Simulation summary

* gaseous SbCl, name: antimony monochloride: ωB97M-V//ωB97X-D3(BJ) Sb 5p character of the excess-electron orbital in the relaxed anion 94 %, Cl 3p character of the excess-electron orbital in the relaxed anion 5 %, r_rms of the extra electron's orbital in the relaxed anion 1.9 Å
* gaseous SbH2(NHMe), name: dihydrido(methylamido)antimony: ωB97M-V//ωB97X-D3(BJ) (remark: the ion is at best metastable) Sb 5p character of the excess-electron orbital in the relaxed anion 59 %, N 2p character of the excess-electron orbital in the relaxed anion 18 %, H 1s character of the excess-electron orbital in the relaxed anion 11 %, fraction of the excess-electron orbital not spanned by the occupied free-atom shells at the anion equilibrium geometry 6 %, r_rms of the extra electron's orbital in the relaxed anion 2.3 Å